Formula & Space group & Method & Result \\
\hline
AgBiFe$_2$O$_6$(O$_2$) & #1 & PBEsol+U & high-frequency dielectric constant ε$_∞$ 21.6; ε$_{ion}$ 16.0; refractive index (RI) 4.65; double refraction 2.027; normal-incidence reflectance below the band gap 0.418; high-frequency polarizability α$_∞$ 31.1 Å³ per formula unit \\
Ba$_3$MoO$_6$ & #12 & DFT (r2SCAN) & static k value 37 \\